Computed values

Q: What does PBEsol give for a substitutional Cr impurity at the Sb site (Cr_Sb) in α-antimony(III) telluride (1 out of 14)?
A: The total spin magnetic moment of the cell is 3 μ_B and the maximum local spin moment is 3.518 μ_B.

Q: What does r²SCAN give for a neutral Pd vacancy in a sheet of PdSeO3 (40-atom cell)?
A: The total spin magnetic moment of the cell is 2 μ_B and the maximum local spin moment is 0.301 μ_B.

Task: estimate the LDA result for a substitutional Cl impurity at the O site (Cl_O) (site 3 of 3) in Y2ZrO5 in No. 15 (1 out of 20).
Answer: total spin magnetic moment of the cell 1 μ_B and maximum local spin moment 0.262 μ_B

Task: estimate the r²SCAN+rVV10 result for a neutral Rh vacancy defect (Vac_Rh) in CdRhF6 in No. 148 (32-site supercell).
Answer: total spin magnetic moment of the cell 7 μ_B and maximum local spin moment 0.869 μ_B

Q: What does r²SCAN give for the neutral Cu self-interstitial (Cu_i) in NaSrCuF6 in No. 149 (27-site supercell)?
A: The total spin magnetic moment of the cell is 5 μ_B and the maximum local spin moment is 1.030 μ_B.

Q: What does r²SCAN+D3(BJ) give for a neutral Ca vacancy defect (Vac_Ca) in Ca2NI in No. 194 (32-site supercell)?
A: The total spin magnetic moment of the cell is 2 μ_B and the maximum local spin moment is 0.586 μ_B.

Q: What does r²SCAN+rVV10 give for a neutral Sr vacancy in Sr2SnO4 in Pbam (28-atom cell)?
A: The total spin magnetic moment of the cell is 2 μ_B and the maximum local spin moment is 0.535 μ_B.

Task: estimate the PBEsol result for a substitutional Mn impurity at the Si site (Mn_Si) (site 2 of 4) in 8H-silicon carbide in No. 186 (3.12% Mn doping).
Answer: total spin magnetic moment of the cell 3 μ_B and maximum local spin moment 2.560 μ_B

Task: estimate the HSE06 result for a neutral P vacancy defect (Vac_P) in Mg2Fe3P in No. 166 (24-site supercell) (remark: not the ground state).
Answer: total spin magnetic moment of the cell 31.65 μ_B and maximum local spin moment 3.089 μ_B

Task: estimate the BLYP result for a neutral Sb vacancy in In3GaAs3Sb in Pmm2 (32-atom cell) (remark: doubtful: the moment doesn't fit the electron count, so bands are partly filled on this k-mesh).
Answer: total spin magnetic moment of the cell 0.647 μ_B and maximum local spin moment 0.122 μ_B

Q: What does r²SCAN give for a substitutional Ge impurity at the B site (Ge_B) (site 1 of 6) in B8N3P4As in No. 25 (1 out of 32)?
A: The total spin magnetic moment of the cell is 1 μ_B and the maximum local spin moment is 0.171 μ_B.

Q: What does PBEsol give for Se substituting for Cl in Sb4O5Cl2 in P21/c (1 in 8)?
A: The total spin magnetic moment of the cell is 1 μ_B and the maximum local spin moment is 0.354 μ_B.

Task: estimate the PBEsol result for a substitutional Re impurity at the Ti site (Re_Ti) in LiNbO3-type zinc metatitanate in No. 161 (1 out of 8).
Answer: total spin magnetic moment of the cell 3 μ_B

Task: estimate the r²SCAN result for Sb substituting for Ti in TiGeO4 in P2/c (1 in 4) (remark: doubtful).
Answer: total spin magnetic moment of the cell 0.581 μ_B and maximum local spin moment 0.196 μ_B

Q: What does BLYP give for a neutral Te-on-Ag antisite (Te_Ag) in RbAg3Te2 in No. 164 (36-site supercell) (remark: doubtful)?
A: The total spin magnetic moment of the cell is 0.466 μ_B and the maximum local spin moment is 0.139 μ_B.

Q: What does PBEsol give for a neutral S-on-Au antisite (S_Au) in K2AuAsS4 in No. 11 (32-site supercell)?
A: The total spin magnetic moment of the cell is 1 μ_B and the maximum local spin moment is 0.237 μ_B.

Q: What does r²SCAN give for a neutral Ga vacancy (site 3 of 4) in In3Ga4AsSb6 in Cm (42-atom cell) (remark: doubtful)?
A: The total spin magnetic moment of the cell is 1.068 μ_B.

Q: What does r²SCAN give for a neutral Se-on-Cr antisite (Se_Cr) (site 1 of 3) in pseudo-hollandite TlCr5Se8 (28-site supercell)?
A: The total spin magnetic moment of the cell is 28 μ_B and the maximum local spin moment is 3.139 μ_B.

Q: What does PBEsol+SOC give for Mn substituting for Cu in CuSbTe in Pnma (1 in 8) (remark: doubtful: the moment doesn't fit the electron count, so bands are partly filled on this k-mesh)?
A: The total spin magnetic moment of the cell is 4.399 μ_B, the maximum local spin moment is 3.921 μ_B and the maximum absolute local orbital moment is 0.027 μ_B.

Task: estimate the r²SCAN+rVV10 result for a neutral C vacancy defect (Vac_C) in YMnC2 in No. 194 (32-site supercell) (remark: doubtful).
Answer: total spin magnetic moment of the cell 22.53 μ_B

Q: What does r²SCAN+D3(BJ) give for a substitutional As impurity at the O site (As_O) in Sr4IrO6 in No. 167 (1 out of 24)?
A: The total spin magnetic moment of the cell is 3 μ_B and the maximum local spin moment is 0.527 μ_B.

Q: What does optB88-vdW+U give for a substitutional Cr impurity at the Ag site (Cr_Ag) (site 2 of 2) in Ag3PSe4 in No. 31 (1 out of 12)?
A: The total spin magnetic moment of the cell is 4.95 μ_B and the maximum local spin moment is 4.300 μ_B.

Q: What does mBJ give for a neutral Sb vacancy defect (Vac_Sb) in NaLi2Sb in No. 225 (32-site supercell) (remark: doubtful: the moment doesn't fit the electron count, so bands are partly filled on this k-mesh)?
A: The total spin magnetic moment of the cell is 0.778 μ_B and the maximum local spin moment is 0.012 μ_B.

Q: What does TASK give for a substitutional Se impurity at the O site (Se_O) (next to 2 Ge) in GdMnGe2O7 in No. 67 (1 out of 28)?
A: The total spin magnetic moment of the cell is 44 μ_B and the maximum local spin moment is 6.752 μ_B.